r2SCAN gives PbCuRh₂ (Fm3̄m) a N(E) within ~0.2 eV of E_F of 0.383 states/eV per atom and an average v_F of 5.289 10⁵ m/s.
mBEEF predicts that ZnBe₃RbPAs₂ (Pmm2) has a volume per atom of 18.7 Å3/atom.